Computed values

Formula & Space group & System & Method & Remark & Result \\
\hline
bare Mo(110) & - & reaction HfCl4 → HfCl3* + Cl* at a full inhibitor layer of aniline (bound by aniline → C6H6N* + ½ H2; 2.6 per nm²), less one molecule per cell,, 1.54 nm² cell & r2SCAN+rVV10 & not checked against measurements & TS energy relative to separated reactants -2.65 eV; energy barrier with respect to the adsorbed state 0.25 eV; E$_{TS}$(inhibited) − E$_{TS}$(uninhibited), each at its best site 0.53 eV; ΔE$_r$ for forming the adsorbed products from the non-interacting reactants -3.02 eV \\
hydroxylated (001) surface of monoclinic HfO$_2$ with 7.6 bridging OH groups per nm² & - & surface Hf atom (bonded to 6 O, and to N of the adsorbate; 1.0 Å below the adsorbate-free surface's top heavy atom) beside the adsorbed product of the step O-H* + Sn(NMe2)4 → O-Sn(NMe2)3* + HNMe2, θ = 0.95 nm⁻² & r2SCAN on r2SCAN+rVV10 geometries & the product may have lower forms & Bader effective charge of hafnium in the ground state 2.64 e; Bader charge on core-ionised Hf, counting the hole's positive charge 2.75 e \\
(001)-oriented SrRuO$_3$/P4mm-KNbO$_3$/SrRuO$_3$ heterostructure with SrO-terminated electrodes under short-circuit boundary conditions & - & 17 cation planes with NbO$_2$ outermost, SrRuO$_3$ (Pm-3m perovskite) strained to the film's in-plane cell, sharp-interface monodomain model & HSE06 band edges on the r2SCAN+rVV10 line-up & this method missed its lab check; carriers spilled into the film in r2SCAN+rVV10, so barriers and fields reflect a pinned band edge, not the interface & electron barrier height for polarization directed away from the interface 0.35 eV; n-type SBH (polarization into the interface) -0.29 eV; hole barrier height for polarization directed away from the interface 2.56 eV; Φ$_p$ (P pointing toward the interface) 3.20 eV \\
otherwise H-covered Si(110) & - & band of the Si-H stretch of SiH bonded to three Si (2 modes per cell) at the reacting site after the step Si2H6(g) → SiH3* + SiH3* (at two bonded surface atoms (bare Ge and bare Ge)), 1.3 nm² cell & PBEsol & not checked against measurements; the product may have lower forms; rough, from few k-points & I$_{IR}$ per cell (in-plane, x + y) 230 km/mol \\
NTa$_2$ & P$\bar{3}$1m & Ag in solid solution, chemical potentials bounded by the elemental phases or spontaneous vacancy formation, competing compounds not considered & r²SCAN & this method missed its lab check & equilibrium activation energy for diffusion by the Ta vacancy mechanism, relative to its most stable site (Ta-rich limit) 6.17 eV; equilibrium activation energy Q for diffusion via Ta vacancies in the N-rich limit, measured from its lowest-energy site 4.63 eV \\
near-interface Si dangling bond with two Si and one Ge back-bonds in the HfO$_2$/SiO$_2$/Si-strained Si$_{0.5}$Ge$_{0.5}$(001) stack & - & 0.6 Å into the Si0.5Ge0.5 from interface 4, the lower (001) face of Si0.5Ge0.5 against SiO2, total charge 0, reaction: Si• + H2 → Si-H + H & LC-ωPBE & one path at one site in one model; the released atom ends up bonded, not free; the products have a lower arrangement; the same calculation in HSE06 missed its lab check & energy of the reaction-path end point relative to the neutral dangling bond and H$_2$ at infinite separation 0.64 eV \\
gas-phase reaction Sn(SiH3)Cl3 → Sn(SiH3)Cl2 + Cl & - & - & a collision-limit estimate on CCSD(T)//PBE0-D3(BJ) & not checked against measurements & common logarithm of an upper bound on the high-pressure-limit rate constant in s⁻¹ at 200 °C -21.9; common logarithm of an upper bound on the high-pressure-limit rate constant in s⁻¹ at 300 °C -15.0; common logarithm of an upper bound on the high-pressure-limit rate constant in s⁻¹ at 400 °C -10.2 \\
the gas-phase dissociative electron attachment e⁻ + CoF2(OH) → CoF(OH)⁻ + F & - & - & PBE0-D3(BJ)//ωB97X-D3(BJ) & not checked against measurements & thermochemical threshold E$_{th}$(0 K) 1.63 eV \\